Computed values

PBEsol gives CrMo$_2$Si$_2$ (P4/mbm, #127) a net magnetic moment μ of 0.00 μB per atom.
r2SCAN predicts that AlTaOs$_2$ (P-3m1, #164) has a formation energy with respect to competing phases of 39 meV/atom and a density of states at the Fermi level of 0.13 per eV per atom.
r2SCAN+rVV10 predicts that TeSO (P2$_1$, #4) has a mass per unit volume of 4.26 g/cm^3, a formation energy with respect to competing phases of 152 meV/atom and an energy of cohesion of 3.26 eV/atom.
r2SCAN+rVV10 gives BiIrO3 (Pnma) a mass per unit volume of 12.25 g/cm^3, a formation energy with respect to competing phases of 154 meV/atom and an energy of cohesion of 4.71 eV/atom.
r2SCAN+rVV10 gives Si3As5 (C2/m) (no spin) a mass per unit volume of 3.88 g/cm^3 and an energy of cohesion of 3.81 eV/atom.
r2SCAN+rVV10 predicts that Ir$_2$CoS$_5$ (C2/c, #15) has an enthalpy of formation of -0.43 eV/atom.
r2SCAN gives Ni12Al11Si (P-3m1) a mass per unit volume of 6.11 g/cm^3, a formation energy with respect to competing phases of 1 meV/atom, an energy of cohesion of 4.83 eV/atom and a density of states at the Fermi level of 0.37 per eV per atom.
r2SCAN gives Sc$_2$Mg$_3$N$_4$ (P6$_3$/mmc, #194) a mass per unit volume of 3.39 g/cm^3 and an energy of cohesion of 4.98 eV/atom.